Simulation summary

We ran transition-state theory on r²SCAN+rVV10 on MoCl5 adsorbed on a full inhibitor layer of acetylacetone (enol) (bound by Hacac → C5H7O2* + ½ H2; 3.4 per nm²) on TiN (100), bare (1.78 nm² cell) (remark: not checked against measurements; each molecule is taken to wait as the bound ion; the adsorbed precursor is ionized, so this holds only at about one per cell; with estimated vibrations) and found that its Arrhenius activation energy of molecular desorption (400 °C) is 2.30 eV, its log10 of the prefactor of molecular desorption in s⁻¹ (400 °C) is 16.8, its log10 of the rate constant of molecular desorption in s⁻¹ (250 °C) is -5.3, its log10 of the rate constant of molecular desorption in s⁻¹ (400 °C) is -0.4 and its log10 of the rate constant of molecular desorption in s⁻¹ (550 °C) is 2.7.